According to r2SCAN ΔSCF on r2SCAN+rVV10 geometries, an N atom (in a molecule with no bond to the surface; bonded to 2 C and Hf; accepting an H bond from N; one of 4 alike) of intact adsorbed Hf(NMe2)4 on β-Si3N4(0001) with 6.0 NH2 and 6.0 NH per nm² (coverage 0.67 per nm²) (remark: its lab check passed, but had no case like this) has a N 1s BE (vs. E_vac of the adsorbate-free surface, one-point calibration to experiment) of 402.26 eV, a nitrogen 1s core-electron binding energy shift (ΔCEBE) from the same level in the substrate of 1.84 eV, an initial-state contribution to the N 1s core-level shift relative to the substrate peak of 1.48 eV and a final-state relaxation term in BE(N 1s) − BE(substrate N 1s) of 0.36 eV.
At the PBEsol ΔSCF on r2SCAN+rVV10 geometries level, an N atom (in C8H20N2Si; bonded to 2 C and Si, and to Ru of the surface) of reacted SiH2(NEt2)2 (split into C8H20N2Si (on O and Ru) and 2 × H (on Ru)) on Ru(0001)-(2×2) with 0.25 ML of O in hcp sites (surface concentration Γ = 0.57 nm⁻²) (remark: its lab check passed, but had no case like this; other products may be lower) shows an EB(N 1s) (EF = 0, calibrated to one experimental line) of 398.67 eV.
At the r2SCAN ΔSCF on HSE06 geometries level, an added N atom (bonded to 2 Al at 1.84 to 2.32 Å and 3 Zn at 1.90 to 2.15 Å; 0.1 Å into the amorphous InGaZn4O7 from the interface) at an O vacancy with 2 N in place of 2 O beside it (charge 0; 0.7 Å into the amorphous Al2O3 from the interface) in a stack of a-Al2O3 on a-InGaZn4O7 (remark: atoms' shifts narrowly missed their lab check; one small model of the interface; includes a wider rearrangement of the stack; atoms move off their sites) shows a N 1s photoelectron binding energy Eb (from the a-InGaZn4O7 valence-band top, scale anchored to one experimental line) of 395.01 eV.
According to r2SCAN ΔSCF on r2SCAN+rVV10 geometries, a surface N atom (bonded to 3 Ga, and to Si of the adsorbate; level with the adsorbate-free surface's top heavy atom; one of 2 alike) beside reacted Si2H6 (split into H4Si2 (on N) and 2 × H (on Ga)) on bare, unpassivated (10-10) GaN (surface concentration Γ = 1.01 nm⁻²) (remark: its lab check passed, but had no case like this; other products may be lower) has a N 1s BE (vs. E_vac of the adsorbate-free surface, one-point calibration to experiment) of 402.44 eV, a nitrogen 1s core-electron binding energy shift (ΔCEBE) from the same level in the substrate of 0.65 eV, an initial-state contribution to the N 1s core-level shift relative to the substrate peak of 0.32 eV and a final-state relaxation term in BE(N 1s) − BE(substrate N 1s) of 0.33 eV.
At the r2SCAN ΔSCF on r2SCAN+rVV10 geometries level, an N atom (in C12H33HfN4; bonded to 2 C and Hf; one of 2 alike) of reacted Hf(NEtMe)4 (turned into C12H33HfN4 (with H from the slab, on Hf and O)) on hydroxylated m-HfO2(-111) with 2.3 terminal OH, 2.3 bridging OH and 2.3 H2O per nm² (surface concentration Γ = 0.76 nm⁻²) (remark: its lab check passed, but had no case like this; other products may be lower) shows a N 1s BE (vs. E_vac of the adsorbate-free surface, one-point calibration to experiment) of 402.31 eV.
According to r2SCAN ΔSCF on r2SCAN+rVV10 geometries, an N atom (in C6H18N3Zr; bonded to 2 C and Zr, and to Ge of the surface) of the adsorbed product of the step Zr(NMe2)4 → Zr(NMe2)3* + NMe2* on bare Ge(100) in the p(2×2) buckled-dimer reconstruction (surface concentration Γ = 0.78 nm⁻²) (remark: its lab check passed, but had no case like this; the product may have lower forms) has a N 1s BE (vs. E_vac of the adsorbate-free surface, one-point calibration to experiment) of 403.96 eV.
According to r2SCAN ΔSCF on r2SCAN+rVV10 geometries, a surface N atom (bonded to 2 H and Al, and to Al of the adsorbate; donating 2 H bonds to N; level with the adsorbate-free surface's top heavy atom) beside the adsorbed product of the step N-AlMe2* + N2H4 → N-AlMe(NHNH2)* + CH4 (earlier: AlMe3 monomer binds at N-H and loses Me as CH4) on NH2/H-terminated AlN(10-10) (one NH2 on each top-layer Al, one H on each top-layer N) (surface concentration Γ = 1.08 nm⁻²) (remark: its lab check passed, but had no case like this; the product may have lower forms) has a N 1s BE (vs. E_vac of the adsorbate-free surface, one-point calibration to experiment) of 402.69 eV, a nitrogen 1s core-electron binding energy shift (ΔCEBE) from the same level in the substrate of 1.83 eV, an initial-state contribution to the N 1s core-level shift relative to the substrate peak of 0.76 eV and a final-state relaxation term in BE(N 1s) − BE(substrate N 1s) of 1.07 eV.
According to r2SCAN ΔSCF on r2SCAN+rVV10 geometries, a surface N atom (bonded to 5 Ti, and to Si of the adsorbate; 0.2 Å above the adsorbate-free surface's top heavy atom) beside reacted SiH3Cl (split into SiH3 (on N and Ti) and Cl (on Ti)) on bare TiN(100) (coverage 0.86 per nm²) (remark: its lab check passed, but had no case like this; other products may be lower) has an EB(N 1s) (EF = 0, calibrated to one experimental line) of 397.64 eV, a nitrogen 1s core-electron binding energy shift (ΔCEBE) from the same level in the substrate of 0.42 eV, an initial-state contribution to the N 1s core-level shift relative to the substrate peak of 0.11 eV and a final-state relaxation term in BE(N 1s) − BE(substrate N 1s) of 0.31 eV.